Computed values

formula	space group	case	functional	remark	result
polar orthorhombic hafnium oxide	Pca21, No. 29	Ta_Hf, total magnetic moment 2 μB for q = -1 and 1 μB for q = -2	r²SCAN	one charge is never the lowest (negative U); this method missed its lab check	transition level above valence band (-1/-2) 4.56 eV; transition level below conduction band (-1/-2) 0.37 eV
Ru on W's site beside a vacancy of S in free-standing monolayer 2H-WS2	-	-	HSE06	such values missed their lab check	transition level above valence band (+1/0) 0.32 eV; transition level below conduction band (+1/0) 2.04 eV; transition level relative to the vacuum level (+1/0) -5.80 eV; transition level above valence band (0/-1) 1.94 eV; transition level below conduction band (0/-1) 0.43 eV; transition level relative to the vacuum level (0/-1) -4.18 eV
cubic boron arsenide	-	Ta_i	G0W0@r2SCAN + r2SCAN relaxation energies	a lower state may be missing; spin-orbit coupling matters here, and is left out; less sure for a partly filled d or f shell; a charge may not be stable; not converged with the cell's size; not checked against measurements	transition level above valence band (+2/+1) 0.24 eV
α-GeTe	R3m	In on Ge's site	r2SCAN+rVV10 with HSE06 band edges	spin-orbit coupling matters here, and is left out; this method missed its lab check	transition level above valence band (0/-1) 0.09 eV; transition level below conduction band (0/-1) 0.63 eV